Within LDA, tetragonal BaNa2Nb2O7 (I4/mmm) is found to have a me* of 0.39 m_0.

Within HISS, triclinic C30H20 (P-1) (2 GPa) (remark: doubtful) is found to have a me* of 2.35 m_0.

Within r²SCAN, monoclinic Ba2S6SrW (C2/m) is found to have a me* of 0.47 m_0.

Within HSE, cubic H6Rb2Si (Fm-3m) (biaxially strained by -3% in the (111) plane) is found to have a me* of 0.44 m_0.